Simulation summary

Formula & Symmetry & Case & Functional & O vibrational energy ħω (lowest of three modes, frozen host lattice) [meV] & Energy quantum of the second-highest of the three localised oxygen vibrations with the host held fixed [meV] & Highest vibrational mode energy ħω of O (host atoms fixed) [meV] \\
\hline
MoSi₂ & I4/mmm & O bound to the Mo vacancy, oxygen with 3 Si in its first coordination shell & r²SCAN & 41 & 47 & 78 \\